Task: estimate the HSE06 on r2SCAN geometries result for a Ga atom (bonded to 4 O at 1.80 to 1.89 Å) in amorphous form of InGaZnO4 (defect-free, quenched sample 6) (remark: such values missed their lab check; a learned potential made the glass).
Answer: C_Q (e²qQ/h) of ⁷¹Ga -19.1 MHz